Simulation summary

[GGA-PBEsol] Ru (P63/mmc, no. 194), ordered alloy with Nb on 1 of 16 Ru sites, modeled as electrically neutral Ru15Nb in a P-6m2 cell: average lattice parameter a referred to the host unit cell = 2.704 Å, average c-axis length normalized to the host unit cell = 4.283 Å
[r2SCAN meta-GGA] Mo (Im-3m, no. 229), ordered alloy with S on 1 of 16 Mo sites, modeled as electrically neutral Mo15S in a P4mm cell: average lattice parameter a referred to the host unit cell = 3.150 Å, mean host-cell lattice constant b = 3.146 Å, average c-axis length normalized to the host unit cell = 3.146 Å
[r2SCAN meta-GGA] W (Im-3m, no. 229), ordered alloy with Hf on 1 of 16 W sites, W15Hf cell in Pm-3m, no net charge: average lattice parameter a referred to the host unit cell = 3.181 Å